Compound; Space group; Case; Theory; Computed electronic band gap [eV]
GaTlF6; R-3, no. 148; -; TM; 3.08
KZnP; P-6m2; on the lattice of RbZnP; optB88-vdW; 0.61
Na2PdO3; C2/m; -; QSGW; 3.58
In5AlAs4Sb2; P3m1, no. 156; -; r²SCANh; 0.26
CsKNa2Cd4P4; I4mm; -; DFT-PBEsol; 0.24
GeSi4C4Sn; I-4, no. 82; -; DFT-PBEsol; 0.94
NpNi2Ge2; P4/mmm, no. 123; -; HSE12; 0.00
Mg3Cd3S4Se2; P3m1; -1.5% biaxial strain in the (0001) plane; M08-HX; 4.48
Al5GaP5As; Pmm2, no. 25; -; DFT (LDA); 1.33
BaYLiTe3; P21/m, no. 11; -; evGW0@r²SCAN; 1.97
ZrMn6GaPb5; P-6m2; on the lattice of ZrMn6GaGe5; DFT-HSE06; 0.00
Au4S3; I41/amd, no. 141; -; DFT-PBEsol; 0.00